We ran DFT-PBE on ordered Ge0.5Si0.5O2 (#216) (at the lattice parameters of SnSiO4) and found that its mean nearest-neighbor separation is 1.726 Å and its average Ge-site bond length (4 nearest neighbors) is 1.838 Å.
We ran DFT-PBEsol on ordered Hg0.5Zn0.5Se (#156) ([11-20], [1-100] shear strain component = +4.5%) and found that its mean nearest-neighbor separation is 2.498 Å, its smallest first-neighbour distance of selenium is 2.442 Å and its largest Se–ligand distance in the first coordination shell is 2.630 Å.